Simulation summary

crystal  case  theory  remark  result
gaseous TiCl2(NMe2)⁺  cation of: dichloro(dimethylamido)titanium  ωB97M-V//ωB97X-D3(BJ)  -  ground-state multiplicity 1
gaseous CuH  -  ωB97M-V//PBE0-D3(BJ)  -  spin multiplicity of the ground state 1
gaseous CoCl2(OMe2)  -  ωB97M-V//PBE0-D3(BJ)  -  spin multiplicity of the ground state 4
gaseous IrMe3  name: trimethyliridium  ωB97M-V//ωB97X-D3(BJ)  -  ground-state multiplicity 1
gaseous MoSF2⁺  cation of: difluorosulfidomolybdenum  ωB97M-V//ωB97X-D3(BJ)  -  ground-state multiplicity 2
gaseous RhCl2(NH2)⁺  cation of: amidodichlororhodium  ωB97M-V//ωB97X-D3(BJ)  -  ground-state multiplicity 2
gaseous GaH2(PH3)⁻  anion of: dihydrido(phosphine)gallium  ωB97M-V//ωB97X-D3(BJ)  -  ground-state multiplicity 1
gaseous W(CO)5(PF3)  -  ωB97M-V//PBE0-D3(BJ)  -  spin multiplicity of the ground state 1
gaseous V(SH)2⁺  cation of: bis(sulfanyl)vanadium  ωB97M-V//ωB97X-D3(BJ)  -  ground-state multiplicity 3
gaseous CrCp2  name: bis(cyclopentadienyl)chromium  ωB97M-V//ωB97X-D3(BJ)  -  ground-state multiplicity 3
gaseous WH2F3⁺  cation of: trifluorodihydridotungsten  ωB97M-V//ωB97X-D3(BJ)  -  ground-state multiplicity 1
gaseous AsH(iPr)⁺  rearranged, cation of: hydrido(isopropyl)arsenic  ωB97M-V//ωB97X-D3(BJ)  -  ground-state multiplicity 1
gaseous RuI(CO)4⁺  cation of: tetracarbonyliodoruthenium  ωB97M-V//ωB97X-D3(BJ)  -  ground-state multiplicity 1
gaseous CClI  name: chloroiodomethylene  ωB97M-V//ωB97X-D3(BJ)  -  ground-state multiplicity 1
gaseous TaCl3(OEt)⁻  anion of: trichloro(ethoxo)tantalum  ωB97M-V//ωB97X-D3(BJ)  spin-contaminated  ground-state multiplicity 1
gaseous Nb(SH)3⁻  rearranged, anion of: tris(sulfanyl)niobium  ωB97M-V//ωB97X-D3(BJ)  -  ground-state multiplicity 2
gaseous WS2⁻  anion of: tungsten disulfide  ωB97M-V//ωB97X-D3(BJ)  -  ground-state multiplicity 4
gaseous Mo(SiHCl2)Cl3  -  ωB97M-V//ωB97X-D3(BJ)  -  ground-state multiplicity 3
gaseous Mg(iPr-amd)⁺  cation of: (N,N'-diisopropylacetamidinato)magnesium  ωB97M-V//ωB97X-D3(BJ)  -  ground-state multiplicity 1
gaseous MoBr(CO)2  name: bromodicarbonylmolybdenum  ωB97M-V//ωB97X-D3(BJ)  a ground state's spin is unsure  ground-state multiplicity 4
gaseous RhCl2(OH)⁺  cation of: dichloro(hydroxo)rhodium  ωB97M-V//ωB97X-D3(BJ)  -  ground-state multiplicity 2
gaseous Ru(Me-amd)2(CO)2⁻  anion of: dicarbonylbis(N,N'-dimethylacetamidinato)ruthenium  ωB97M-V//ωB97X-D3(BJ)  -  ground-state multiplicity 2
gaseous RuCp⁻  anion of: (cyclopentadienyl)ruthenium  ωB97M-V//ωB97X-D3(BJ)  a ground state's spin is unsure  ground-state multiplicity 5
gaseous Zr(NMe2)3⁻  anion of: tris(dimethylamido)zirconium  ωB97M-V//ωB97X-D3(BJ)  more diffuse functions might bind the anion more  ground-state multiplicity 1